a-InGaZnO$_{4}$ (cooling rate 3 K/ps), Zn atom (neighbours O at 1.91, 2.00 and 2.03 Å; nearest metal Zn at 2.90 Å; 2.0 Å from the defect) at an O vacancy (charge +1; the missing O was bonded to 2 Ga and 2 Zn; nearest metals Ga at 1.8 Å, Zn at 2.0 Å, Zn at 2.3 Å, Ga at 2.4 Å and Ga at 3.6 Å) by LAK on r2SCAN geometries (remark: not checked against measurements; a learned potential made the glass; the isotropic part lacks core polarization; this form is never the stable one in HSE06) => isotropic ⁶⁷Zn hyperfine coupling 67.2 MHz, principal ⁶⁷Zn hyperfine value (smallest in size) 57.5 MHz, principal ⁶⁷Zn hyperfine value (middle in size) 62.5 MHz, principal ⁶⁷Zn hyperfine value (largest in size) 81.6 MHz